a mean-field microkinetic model on RPBE//rev-vdW-DF2 (worse than guessing on published processes) run on thermal ALD of CuAl2 on Al/Cu-terminated θ-CuAl2(101) from [Cu(Me-amd)]2, then Al(CH3)3, doses: 10 Pa for 2 s then 100 Pa for 10 s, with 5 s purges, Me-amd: N,N'-dimethylacetamidinate (remark: this model missed its lab check; growth from the precursor alone may be false; the precursor already loosens a ligand as it lands; the model has no sink for the precursor's carbon, so any that stays limits growth; saturation is unsure, as dense layers rebuild the surface; unlimited, CVD-like growth from an endless supply of gas, off the film's composition, with solid C favoured; the amount may depend on the film's assumed reach) finished: net Al growth per cycle (400 °C) = 110 atoms/nm², net Cu growth per cycle (400 °C) = 120 atoms/nm²